First-principles data

Compound & System & Functional & Remark & Mixing energy relative to isostructural ZnSiS$_{3}$ and ZnGeS$_{3}$ sheets [meV/atom] \\
\hline
Zn3SiGe2S9 & sheet & GGA-PBEsol & doubtful: the cell and its end members may not have kept one structure & -13.98 \\
Zn$_{3}$Si$_{2}$GeS$_{9}$ & sheet & PET-OMAD-S (machine-learned potential) & doubtful: the cell and its end members may not have kept one structure & -9.761 \\